a SrBiS2F(112) slab [P4/nmm] (top layer SrS, then Bi) was studied in r²SCAN+rVV10, where its scalar surface stress ½ Tr f (positive if tensile) equals 0.3 N/m.
Within r2SCAN, the (110) surface of Ba2ZrTiO6 [Fm-3m] (ending in 2 O over Ba2ZrTiO2, from the bulk band edges) is found to have an ionization potential of 6.46 eV.
Within r²SCAN with HSE06 band edges, an Y vacancy in yttrium niobate [C2/m] (optimal growth conditions for forming the defect) (remark: By its imaginary polar vibration the perfect crystal would distort at 0 K, and these numbers are for the undistorted form) is found to have a formation energy for EF in the middle of the band gap of 2.37 eV.
Within r2SCAN, a ZnRhF6(01-12) slab [R-3] (top layer F, then 2 F) is found to have a μ_loc (topmost Rh atoms) of 0.56 μ_B.
Within r²SCAN+rVV10, a C7H7KO6S(100) slab [P-1] (top layer H2O2, then 2 H, from the bulk band edges) is found to have an ionization potential of 6.94 eV.
Within r2SCAN, a statistically disordered mixed crystal of CuAlxIn1−xS2 (x = 0.375) [I-42d] is found to have a mixing energy per atom (ΔE_mix) of 8.9 meV/atom, a regular solution parameter Ω of 0.152 eV per shared site, a mass density of 4.33 g/cm^3 and a volume in excess of the Vegard's law prediction of 0.0 %.
Within r2SCAN, a strontium metatantalate(110) slab [C2/m] (top layer O, then O and Ta) is found to have a surface relaxation Δz of the outer O atoms (relative to the slab center, outward positive) of 0.10 angstrom.
Within HSE06, the (0001) surface of Ba3Nb6Si4O26 [P-62m] (ending in 6 O over 3 Nb, from the bulk band edges) is found to have an E_vac − E_CBM of 5.25 eV.
Within r2SCAN, a CaMg4Au(101) slab [Pmma] (top layer a half-occupied layer of Mg, then Ca) is found to have an E_vac − EF of 3.21 eV.
Within r2SCAN, a Ba4Hf3O10(001) slab [I4/mmm] (top layer O, then Ba, from the bulk band edges) is found to have an E_vac − E_CBM of -0.18 eV.
Within HSE06, interstitial C next to interstitial F in 4H-SiC [P63mc] (remark: the host may rearrange around C_i–F_i(+1)) is found to have a metastable charge-state transition level (2+/+) referenced to the VBM of 0.25 eV and a metastable charge-state transition level (2+/+) under the CBM of 2.89 eV.
Within r2SCAN, a LiCaSb(001) slab [Pnma] (top layer Li, then Sb) is found to have a scalar surface stress ½ Tr f (positive if tensile) of 0.6 N/m.
Within r2SCAN, a Ho2Zn(SO4)2(TeO3)2(010) slab [P-1] (top layer O, then O and OTe) is found to have a surface relaxation Δz of the outer O atoms (relative to the slab center, outward positive) of -0.14 angstrom.
Interstitial Cs in Cs2Rb3Br5 [C2/m] (in the growth that favours it most) was studied in r²SCAN+rVV10 with HSE06 band edges, where its formation energy for EF in the middle of the band gap equals -0.73 eV.
Ge on Mg's site in orthorhombic MgGeN2 [Pna21] (in the growth that favours it most) was studied in r²SCAN with HSE06 band edges (remark: further charges may be stable), where its E_f(q = +2, EF = E_VBM) equals -2.30 eV, its E_f(q = +1, EF = E_VBM) equals 0.95 eV and its E_f(q = 0, EF = E_VBM) equals 4.01 eV.
Al on a lattice site neighboring an interstitial H atom in diamond (carbon) was studied in HSE06, where its complex binding energy for EF at the VBM (positive if bound) equals 1.60 eV, its complex binding energy for EF at midgap (positive if bound) equals 1.45 eV, its complex binding energy for EF at the CBM (positive if bound) equals -1.26 eV and its complex binding energy for neutral pair from neutral constituents (positive if bound) equals 3.23 eV.
Within r2SCAN, a pyrochlore scandium disilicate(110) slab (top layer a half-occupied layer of ScSi, then 2 O) is found to have a surface relaxation Δz of the outer Sc atoms (relative to the slab center, outward positive) of -0.06 angstrom and a surface relaxation Δz of the outer Si atoms (relative to the slab center, outward positive) of -0.21 angstrom.
Within HSE06, La on Hf's site next to Y on Hf's site in HfSiO4 [I41/amd] is found to have an acceptor ionization energy (0/-) of 0.50 eV, a charge-state transition level (0/-) under the CBM of 6.74 eV, a charge-state transition level (-/2-) referenced to the VBM of 0.86 eV and a charge-state transition level (-/2-) under the CBM of 6.38 eV.
a BaSc2Bi2S(101) slab [P4/mmm] (top layer a half-occupied layer of ScS, then Bi) was studied in r²SCAN+rVV10, where its specific surface energy equals 0.64 J m⁻².
a Zr3TiBi2(011) slab [Immm] (top layer a half-occupied layer of Bi, then Ti and, on the other side, top layer a half-occupied layer of Bi, then Zr) was studied in r2SCAN, where its γ_avg equals 1.41 J m⁻² and its average isotropic surface stress (positive = tensile) equals 1.9 N/m.
A Zr-for-Sm substitution in Sm2O2(CN2) [P-3m1] was studied in r²SCAN with HSE06 band edges, where its number of unpaired electrons outside 4f shells in charge state +1 equals 0.00, its number of unpaired electrons outside 4f shells in charge state 0 equals 1 and its number of unpaired electrons outside 4f shells in charge state -1 equals 0.00.
Within r2SCAN, O on N's site next to a vacancy of N in wurtzite AlN [P63mc] (remark: O_N–v_N(+4) may not be converged) is found to have a charge-state transition level (4+/2+) referenced to the VBM of -0.12 eV.
an AgSn2TeS3(0001) slab [R-3m] (top layer a half-occupied layer of Sn, then Te, from the bulk band edges) was studied in HSE06, where its E_vac − E_CBM equals 4.59 eV.
Within r²SCAN with HSE06 band edges, a Ge vacancy in Ir4Ge5 [P-4c2] (Wyckoff position 8j (0.2, 0.34, 0.44), chemical potential limit giving the lowest defect formation energy) (remark: further charges may be stable; The perfect crystal gains by a distortion that a defect or a carrier set off in another calculation, so it is probably unstable at 0 K, and these numbers are for the undistorted form) is found to have a formation energy for EF in the middle of the band gap of 1.16 eV.
Within r2SCAN, an isolated Al solute atom in MgAg2In [Fm-3m] (remark: it replaces In) is found to have a ΔH_sol at saturation of -0.02 eV and a volume change of the host lattice of -7.2 Å³ per solute atom.
The (110) facet of löllingite (iron diarsenide) (top layer As, then As and 2 Fe) was studied in r2SCAN, where its surface relaxation Δz of the outer As atoms (relative to the slab center, outward positive) equals -0.40 angstrom.
A Li-for-Mg substitution in kieserite (MgSO4·H2O) (optimal growth conditions for forming the defect) was studied in r²SCAN with HSE06 band edges (remark: further charges may be stable), where its E_f(q = 0, EF = E_VBM) equals 1.02 eV and its E_f(q = -1, EF = E_VBM) equals 3.04 eV.
A neutral Ga vacancy in BaGaGe [P63/mmc] (in the gallium-rich limit) was studied in r2SCAN (remark: Another defect let the crystal relax to a form that is 3 meV per atom lower, so the crystal may be unstable, though in a metal so small a gain may come from the sampling of k-points), where its formation energy of the unrelaxed defect equals 1.30 eV.
Within HSE06, Sb on Si's site next to Sn on Si's site in diamond cubic Si [Fd-3m] is found to have a net spin magnetic moment ms at defect charge +1 of 0 μ_B.
A Mg vacancy in MgZn3O4 [Pmn21] was studied in r²SCAN with HSE06 band edges (remark: further charges may be stable), where its charge-state transition level (-/2-) referenced to the VBM equals 1.85 eV and its charge-state transition level (-/2-) under the CBM equals 1.35 eV.
N on O's site in columbite-type MgV2O6 [Pbcn] (site 8d at 0.25 0.36 0.4) was studied in r²SCAN with HSE06 band edges (remark: further charges may be stable), where its N_unpaired (q = +3) equals 0.00, its N_unpaired (q = +2) equals 1, its N_unpaired (q = +1) equals 0.00 and its N_unpaired (q = -1) equals 0.00.
A Li-for-Cd substitution in MgCd7O8 [P3m1] (Wyck. 1b, frac. coords. 1/3 2/3 0.49) was studied in r²SCAN with HSE06 band edges, where its N_unpaired (q = +1) equals 0.00, its N_unpaired (q = 0) equals 1 and its N_unpaired (q = -1) equals 0.00.